When AuZn8 in I4/mmm is calculated with r2SCAN, the bandgap calculated with spin–orbit coupling (SOC) is 0.00 eV.
When La$_6$Ir$_3$Sb in P2$_1$/m is calculated with r2SCAN, the bandgap calculated with spin–orbit coupling (SOC) is 0.00 eV.